formula & case & method & remark & initial-state O 1s core-level binding energy shift relative to the O average in the defect-free film [eV] & defect-induced initial-state shift in the O 1s binding energy of the same atom [eV] \\
\hline
amorphous multicomponent oxide with In, Ga and Zn cations in a mole ratio of 5:1:6 & O atom (bonded to 4 Zn; 3.91 Å from the defect) at interstitial H (charge -1; as H on metal; nearest metals Zn at 1.7 Å, In at 1.9 Å, Zn at 2.2 Å, Zn at 3.3 Å and In at 3.5 Å) & r2SCAN & not checked against measurements; a learned potential made the glass; usually not the lowest form at this charge; without the cell's charged background, about 0.2 eV higher per unit of positive charge; with the core hole its sign may differ & 0.15 & 0.06 \\
amorphous multicomponent oxide with In, Ga and Zn cations in a mole ratio of 1:4:1 & O atom (bonded to 1 In, 1 Ga and 1 Zn; 3.79 Å from the defect) at an O vacancy (charge +2; the missing O was bonded to 2 Ga and 1 Zn; nearest metals Ga at 1.9 Å, Zn at 2.1 Å, Ga at 2.6 Å, Ga at 3.4 Å and Ga at 3.4 Å) & r2SCAN & not checked against measurements; a learned potential made the glass; includes a lasting rearrangement of the glass; without the cell's charged background, about 0.2 eV higher per unit of positive charge; with the core hole its sign may differ & 0.04 & 0.05 \\
amorphous Ga2O3 (a-Ga2O3) & O atom (bonded to 3 Ga; 1.86 Å from the defect) at interstitial H (charge -1; as a hydroxyl; nearest metals Ga at 2.5 Å, Ga at 2.5 Å, Ga at 2.7 Å, Ga at 2.9 Å and Ga at 3.1 Å) & r2SCAN & not checked against measurements; a learned potential made the glass; metals trap two of the electrons; without the cell's charged background, about 0.2 eV higher per unit of positive charge; with the core hole its sign may differ & -0.38 & -0.20 \\
amorphous gallium zinc oxide with an atomic Ga:Zn ratio of 2:1 & O atom (of a hydroxyl; neighbours Ga at 1.88 Å (which has 4 O), Ga at 1.93 Å (5 O); H at 0.973 Å; 0.97 Å from the defect) at interstitial H (charge +1; as a hydroxyl; nearest metals Ga at 2.5 Å, Ga at 2.6 Å, Ga at 2.7 Å, Zn at 2.9 Å and Ga at 2.9 Å) & r2SCAN & not checked against measurements; a learned potential made the glass; includes a lasting rearrangement of the glass; without the cell's charged background, about 0.2 eV higher per unit of positive charge; with the core hole its sign may differ & 0.88 & 0.78 \\
amorphous indium gallium oxide with an atomic In:Ga ratio of 1:5 & O atom (bonded to 3 Ga; 2.68 Å from the defect) at an O vacancy holding one H (charge -1; as H on metal; the missing O was bonded to 3 Ga; nearest metals Ga at 1.9 Å, Ga at 2.1 Å, Ga at 2.2 Å, Ga at 3.2 Å and Ga at 3.3 Å) & r2SCAN & not checked against measurements; a learned potential made the glass; metals trap two of the electrons, and in HSE06 such forms are almost never as stable as charge +1; without the cell's charged background, about 0.2 eV higher per unit of positive charge; with the core hole its sign may differ & 0.06 & 0.25 \\
amorphous multicomponent oxide with In, Ga and Zn cations in a mole ratio of 2:3:1 & O atom (bonded to 3 In and 1 Ga; to 2 In and 1 Ga without the defect; 3.54 Å from the defect) at an O vacancy (charge +2; the missing O was bonded to 2 In, 1 Ga and 1 Zn; nearest metals In at 2.3 Å, In at 2.6 Å, Zn at 2.7 Å, Ga at 2.7 Å and In at 3.4 Å) & r2SCAN & not checked against measurements; a learned potential made the glass; without the cell's charged background, about 0.2 eV higher per unit of positive charge; with the core hole its sign may differ & 0.59 & 0.23 \\
amorphous In-Ga-Zn oxide (In:Ga:Zn = 3:1:1) & O atom (bonded to 2 In and 1 Ga; 3.26 Å from the defect) at an O vacancy with one H 3.9 Å away (charge -1; as H on metal; the missing O was bonded to 2 In and 1 Zn; the metals nearest to the vacant site are Ga at 1.1 Å, Zn at 1.8 Å, Zn at 2.0 Å, In at 3.3 Å and Zn at 3.4 Å) & r2SCAN & not checked against measurements; a learned potential made the glass; it may ionize in a larger cell; metals trap two of the electrons, and in HSE06 such forms are almost never as stable as charge +1; without the cell's charged background, about 0.2 eV higher per unit of positive charge; with the core hole its sign may differ & -0.09 & -0.38 \\
amorphous gallium zinc oxide with an atomic Ga:Zn ratio of 1:2 & O atom (bonded to 1 Ga and 2 Zn; 2.42 Å from the defect) at interstitial H (charge +1; as a hydroxyl; nearest metals Zn at 2.4 Å, Zn at 2.5 Å, Zn at 2.6 Å, Zn at 3.2 Å and Zn at 3.2 Å) & r2SCAN & not checked against measurements; a learned potential made the glass; without the cell's charged background, about 0.2 eV higher per unit of positive charge; with the core hole its sign may differ & -0.46 & 0.09 \\
amorphous indium zinc oxide with an atomic In:Zn ratio of 1:2 & O atom (bonded to 2 In and 2 Zn; 2.86 Å from the defect) at an O vacancy holding two H (charge 0; as two H on metals; the missing O was bonded to 1 In and 3 Zn; nearest metals Zn at 1.9 Å, Zn at 2.0 Å, In at 2.1 Å, Zn at 2.7 Å and Zn at 2.9 Å) & r2SCAN & not checked against measurements; a learned potential made the glass; with the core hole its sign may differ & 0.24 & 0.09 \\
amorphous In-Ga-Zn oxide (In:Ga:Zn = 1:2:1) & O atom (bonded to 1 In and 2 Ga; 3.73 Å from the defect) at an O vacancy (charge +2; the missing O was bonded to 1 In and 2 Ga; nearest metals Ga at 2.1 Å, Ga at 2.3 Å, In at 3.2 Å, In at 3.4 Å and Ga at 3.5 Å) & r2SCAN & not checked against measurements; a learned potential made the glass; the structure isn't a minimum in HSE06; includes a lasting rearrangement of the glass; without the cell's charged background, about 0.2 eV higher per unit of positive charge; with the core hole its sign may differ & -0.35 & -0.05 \\
amorphous indium gallium oxide with an atomic In:Ga ratio of 3:1 & O atom (bonded to 3 In; 3.89 Å from the defect) at interstitial H (charge -1; as H on metal; nearest metals In at 1.8 Å, In at 1.9 Å, In at 2.9 Å, In at 3.2 Å and In at 3.3 Å) & r2SCAN & not checked against measurements; a learned potential made the glass; usually not the lowest form at this charge; without the cell's charged background, about 0.2 eV higher per unit of positive charge; with the core hole its sign may differ & -0.81 & -0.07 \\
amorphous multicomponent oxide with In, Ga and Zn cations in a mole ratio of 2:1:3 & O atom (bonded to 1 In and 2 Ga; 3.01 Å from the defect) at interstitial H (charge +1; as a hydroxyl; nearest metals Zn at 2.6 Å, Ga at 2.8 Å, In at 2.8 Å, In at 2.8 Å and Ga at 2.9 Å) & r2SCAN & not checked against measurements; a learned potential made the glass; includes a lasting rearrangement of the glass; without the cell's charged background, about 0.2 eV higher per unit of positive charge; with the core hole its sign may differ & -0.12 & -0.22 \\
amorphous gallium zinc oxide with an atomic Ga:Zn ratio of 5:1 & O atom (bonded to 2 Ga and 1 Zn; 3.24 Å from the defect) at an O vacancy holding one H (charge -1; as H on metal; the missing O was bonded to 3 Ga; nearest metals Ga at 1.6 Å, Ga at 2.1 Å, Ga at 2.2 Å, Zn at 3.2 Å and Ga at 3.6 Å) & r2SCAN & not checked against measurements; a learned potential made the glass; metals trap two of the electrons; without the cell's charged background, about 0.2 eV higher per unit of positive charge; with the core hole its sign may differ & -0.08 & 0.01 \\
low-density a-InGaZnO4 model with ρ = 5.53 g·cm⁻³ & O atom (bonded to 1 Ga and 3 Zn; 3.85 Å from the defect) at two interstitial H from a split H2 (charge 0; as one H on metal and a hydroxyl; the metals nearest to either H are Zn at 1.7 Å, Zn at 1.7 Å, Zn at 2.3 Å, Ga at 2.4 Å and Ga at 2.6 Å) & r2SCAN & not checked against measurements; a learned potential made the glass; with the core hole its sign may differ & 0.61 & 0.12 \\
amorphous multicomponent oxide with In, Ga and Zn cations in a mole ratio of 3:2:1 & O atom (bonded to 3 In and 1 Zn; 3.38 Å from the defect) at an O vacancy (charge 0; the missing O was bonded to 1 In, 1 Ga and 2 Zn; nearest metals In at 1.7 Å, Zn at 1.9 Å, Zn at 2.2 Å, Ga at 2.6 Å and In at 3.6 Å) & r2SCAN & not checked against measurements; a learned potential made the glass; includes a lasting rearrangement of the glass; with the core hole its sign may differ & 0.06 & 0.03 \\
amorphous indium zinc oxide with an atomic In:Zn ratio of 1:3 & O atom (bonded to 1 In and 3 Zn; 2.80 Å from the defect) at interstitial H (charge +1; as a hydroxyl; nearest metals Zn at 2.3 Å, Zn at 2.4 Å, In at 2.7 Å, Zn at 2.9 Å and Zn at 3.2 Å) & r2SCAN & not checked against measurements; a learned potential made the glass; includes a lasting rearrangement of the glass; without the cell's charged background, about 0.2 eV higher per unit of positive charge; with the core hole its sign may differ & -0.37 & 0.02 \\
amorphous indium zinc oxide with an atomic In:Zn ratio of 5:1 & O atom (bonded to 3 In and 1 Zn; 2.93 Å from the defect) at an O vacancy holding two H (charge +2; as one H on metal and a hydroxyl; the missing O was bonded to 2 In and 1 Zn; nearest metals Zn at 1.9 Å, In at 2.3 Å, In at 2.5 Å, Zn at 2.7 Å and In at 3.4 Å) & r2SCAN & not checked against measurements; a learned potential made the glass; without the cell's charged background, about 0.2 eV higher per unit of positive charge; with the core hole its sign may differ & -0.07 & 0.11 \\
amorphous In-Ga-Zn oxide (In:Ga:Zn = 1:1:2) & O atom (bonded to 3 In and 1 Zn; 3.96 Å from the defect) at an O vacancy with one H 3.7 Å away (charge -1; as H on metal; the missing O was bonded to 2 Ga and 1 Zn; the metals nearest to the vacant site are Zn at 1.4 Å, In at 1.9 Å, Zn at 2.3 Å, Ga at 3.0 Å and Zn at 3.3 Å) & r2SCAN & not checked against measurements; a learned potential made the glass; metals trap two of the electrons, and in HSE06 such forms are almost never as stable as charge +1; without the cell's charged background, about 0.2 eV higher per unit of positive charge; with the core hole its sign may differ & -0.49 & -0.29 \\
amorphous indium gallium oxide with an atomic In:Ga ratio of 1:2 & O atom (bonded to 3 Ga; 2.59 Å from the defect) at an O vacancy holding one H (charge -1; as H on metal; the missing O was bonded to 1 In and 2 Ga; nearest metals Ga at 1.6 Å, In at 1.7 Å, Ga at 2.1 Å, Ga at 3.2 Å and Ga at 3.8 Å) & r2SCAN & not checked against measurements; a learned potential made the glass; metals trap two of the electrons, and in HSE06 such forms are almost never as stable as charge +1; without the cell's charged background, about 0.2 eV higher per unit of positive charge; with the core hole its sign may differ & -0.01 & -0.06 \\
amorphous indium zinc oxide with an atomic In:Zn ratio of 2:1 & O atom (bonded to 3 In; 3.58 Å from the defect) at an O vacancy (charge +2; the missing O was bonded to 3 In and 1 Zn; nearest metals In at 2.0 Å, Zn at 2.4 Å, In at 2.5 Å, In at 2.6 Å and Zn at 3.2 Å) & r2SCAN & not checked against measurements; a learned potential made the glass; without the cell's charged background, about 0.2 eV higher per unit of positive charge; with the core hole its sign may differ & 0.30 & 0.21 \\
amorphous multicomponent oxide with In, Ga and Zn cations in a mole ratio of 4:1:1 & O atom (bonded to 3 In and 1 Ga; 2.79 Å from the defect) at an O vacancy holding one H (charge -1; as H on metal; the missing O was bonded to 1 In and 2 Ga; nearest metals Ga at 1.6 Å, In at 1.7 Å, Ga at 2.1 Å, In at 3.5 Å and In at 3.6 Å) & r2SCAN & not checked against measurements; a learned potential made the glass; it may ionize in a larger cell; metals trap two of the electrons, and in HSE06 such forms are almost never as stable as charge +1; without the cell's charged background, about 0.2 eV higher per unit of positive charge; with the core hole its sign may differ & 0.23 & 0.01 \\
amorphous indium gallium oxide with an atomic In:Ga ratio of 1:1 & O atom (bonded to 2 In and 1 Ga; 2.37 Å from the defect) at an O vacancy holding one H (charge -1; as H on metal; the missing O was bonded to 3 In and 1 Ga; nearest metals Ga at 1.7 Å, In at 2.0 Å, In at 2.4 Å, In at 2.7 Å and In at 2.9 Å) & r2SCAN & not checked against measurements; a learned potential made the glass; the structure isn't a minimum in HSE06; it may ionize in a larger cell; metals trap two of the electrons, and in HSE06 such forms are almost never as stable as charge +1; without the cell's charged background, about 0.2 eV higher per unit of positive charge; with the core hole its sign may differ & -0.02 & 0.20 \\
amorphous multicomponent oxide with In, Ga and Zn cations in a mole ratio of 1:1:4 & O atom (bonded to 1 In and 3 Zn; 3.57 Å from the defect) at interstitial H (charge +1; as a hydroxyl; nearest metals Zn at 2.3 Å, Ga at 2.6 Å, Ga at 2.7 Å, In at 2.9 Å and Zn at 2.9 Å) & r2SCAN & not checked against measurements; a learned potential made the glass; without the cell's charged background, about 0.2 eV higher per unit of positive charge; with the core hole its sign may differ & 0.14 & 0.08 \\
amorphous multicomponent oxide with In, Ga and Zn cations in a mole ratio of 1:3:2 & O atom (bonded to 2 Ga and 2 Zn; 3.11 Å from the defect) at an O vacancy (charge 0; the missing O was bonded to 2 Ga and 1 Zn; nearest metals Ga at 1.5 Å, Ga at 1.6 Å, Zn at 1.9 Å, Ga at 3.5 Å and Zn at 3.5 Å) & r2SCAN & not checked against measurements; a learned potential made the glass; with the core hole its sign may differ & 0.37 & -0.09 \\